DFT results

GaV2Nb(1 0 1) (P42/mmc, no. 131) by r²SCAN -> WF 4.28 eV
RuCoAs4 (P2/m, no. 10), double counting: fixed, bands: pbesol, kelvin: 600 by PBEsol+DMFT at 600 K with a fixed double counting, paramagnetic -> DMFT gap in the paramagnetic phase 0.0 eV, DFT+DMFT mass enhancement factor 1.24, DMFT Sommerfeld coefficient C_el/T per formula unit 3.2 mJ/(mol K²), maximum persistent local magnetic moment along one axis in the paramagnetic state (DMFT) 0.16 Bohr magnetons, largest instantaneous local magnetic moment along one axis from DMFT 1.43 Bohr magnetons
Pt5CrNb (P6/mmm, no. 191) by r²SCAN -> enthalpy of formation -0.29 eV/atom
HgCuO2 (C2/m, no. 12) by r²SCAN+U+rVV10 -> net spin moment 0.00 μ_B/atom
ScSiCN(10-10) (P63mc, no. 186) by r²SCAN -> specific surface energy 1.80 J/m²
Mn3Se2S (Cmcm) by r²SCAN+rVV10 -> ρ_calc 5.30 g/cm3, formation energy with respect to competing phases 6 meV/atom, cohesive energy of the solid 4.13 eV/atom
Mn2Ca2C3(0 0 1) (C2/m, no. 12) by r²SCAN -> specific surface energy 0.87 J/m²
Li4GeS4 (Pnma) by r²SCANh -> energy change on hydrolysis to give H2S 0.01 eV per H₂O
AgCuAl2S4 (Pc) by r²SCAN -> shear modulus of elasticity 28 GPa, E 75 GPa
CaSn2O4 (Imma), (001) surface by r²SCAN -> specific surface energy 0.77 J/m²
VMnCuO4 (Pnma, no. 62) by r²SCAN+U+rVV10 -> enthalpy of formation -1.84 eV/atom
ZrPt3 (R-3m) by r²SCAN -> ρ_calc 17.25 g/cm3, formation energy with respect to competing phases 7 meV/atom, cohesive energy of the solid 6.79 eV/atom, DOS at the Fermi level 0.16 per eV per atom
ZrIr4S8 (P-3m1) by r²SCAN+rVV10 -> enthalpy of formation -0.68 eV/atom
AlPO4 (R3m, no. 160) by r²SCAN -> net spin moment 0.00 μ_B/atom
TiGe3N5 (R-3m, no. 166) by r²SCAN -> enthalpy of formation -0.46 eV/atom
Al2Ti2C3O(0001) (P-3m1, no. 164) by r²SCAN -> specific surface energy 1.61 J/m²
Fe2NiCl6 (P-3m1, no. 164) by r²SCAN+U+rVV10 (remark: the magnetic order is undecided) -> net spin moment 0.00 μ_B/atom
Mo3B(0 2 1) (Cmcm, no. 63) by r²SCAN -> WF 4.57 eV
SnMnZn2Cu2O6 (Pm, no. 6), start: HSE06 by spin-polarised G₀W₀@HSE06 (with r²SCAN+U's spin-orbit coupling added) -> HSE06+G0W0 band gap with spin-orbit coupling 2.06 eV, exchange splitting of the conduction band minimum from G0W0 on top of HSE06 including spin-orbit coupling 0.00 eV, onset of unoccupied d states measured from E_C (G0W0+SOC, HSE06 starting point) 4.21 eV
Zr3Mn2O8 (P4332, no. 212) by r²SCAN+U -> largest atom-resolved magnetic moment 4.07 Bohr magnetons, net magnetization 0.00 T, ferromagnetic stabilization energy relative to the lowest competing magnetic order -7 meV per magnetic atom
AlCa2Li9NF13 (I4mm, no. 107) by r²SCAN -> volume per atom 9.3 A^3/atom
V2Nb4Si5 (Ibam, no. 72) by r²SCAN -> shear modulus of elasticity 130 GPa, E 322 GPa
ZnBaSbTe4 (P21/m, no. 11) by r²SCAN -> ρ_calc 5.77 g/cm3, formation energy with respect to competing phases 108 meV/atom, cohesive energy of the solid 2.88 eV/atom, DOS at the Fermi level 0.15 per eV per atom
IrCu2O5 (P-3m1, no. 164) by r²SCAN -> net spin moment 0.00 μ_B/atom
MgAgLaSe3 (Pnma, no. 62) by r²SCAN+rVV10 -> volume per atom 23.2 A^3/atom
Mn2Li6O5F3 (C2/m, no. 12) by r²SCAN+U -> shear modulus of elasticity 78 GPa, E 188 GPa
delafossite ScCuO2 (R-3m, no. 166) by r²SCAN -> B_0 150 GPa
Ca3ScAlSb4 (Pbam) by r²SCAN -> net spin moment 0.00 μ_B/atom
HfCoYN3 (Cm, no. 8) by r²SCAN -> ρ_calc 8.93 g/cm3, cohesive energy of the solid 6.25 eV/atom, DOS at the Fermi level 0.18 per eV per atom
Cu2ZrO4 (P2) by r²SCAN -> theoretical smallest valence-to-conduction band separation at the same k-point 0.98 eV
Zn2OTe (P41212) by r²SCAN+rVV10 -> net spin moment 0.00 μ_B/atom
NiCoCr3SiC (F-43m, no. 216) by r²SCAN -> ρ_calc 6.91 g/cm3, formation energy with respect to competing phases 6 meV/atom, cohesive energy of the solid 4.79 eV/atom, DOS at the Fermi level 0.38 per eV per atom